Simulation summary

Within PW91, a (110)-oriented ordered Hf0.5Ti0.5C surface (space group P4/mmm) (slab thickness = 4.5 Å) is found to have a mean density of states in a window of roughly ±0.2 eV centred on E_F of 0.124 states/eV per atom.